We ran PBEsol on PbPt2Sb (space group #59) and found that its density is 14.06 g/cm³ and its states at Fermi level is 0.46 per eV per atom.
We ran r2SCAN+rVV10 on LiHgI3 (space group P1) and found that its density is 5.30 g/cm³, its energy above competing phases is 24 meV/atom and its cohesive energy is 2.07 eV/atom.
We ran r2SCAN on O8PbZr3 (space group #121) and found that its density is 7.18 g/cm³, its energy above competing phases is 45 meV/atom and its cohesive energy is 6.55 eV/atom.
When A-site-ordered perovskite Cu3NdO12Ru4 is calculated with r2SCAN, the density is 7.46 g/cm³, the energy above competing phases is 14 meV/atom and the states at Fermi level is 0.37 per eV per atom.
We ran r2SCAN on CoSiTa (space group #216) and found that its density is 10.18 g/cm³, its energy above competing phases is 63 meV/atom and its cohesive energy is 6.40 eV/atom.
When AcO3Ti (space group #140) is calculated with r2SCAN, the density is 8.36 g/cm³, the energy above competing phases is -28 meV/atom, the cohesive energy is 6.84 eV/atom and the states at Fermi level is 0.31 per eV per atom.
We ran r2SCAN on H9K3Sc2 (space group #176) and found that its density is 1.11 g/cm³, its energy above competing phases is 164 meV/atom and its cohesive energy is 2.56 eV/atom.
We ran r2SCAN+rVV10 on MnPtBi (space group F-43m) and found that its density is 11.88 g/cm³, its energy above competing phases is 131 meV/atom, its cohesive energy is 4.42 eV/atom and its states at Fermi level is 0.29 per eV per atom.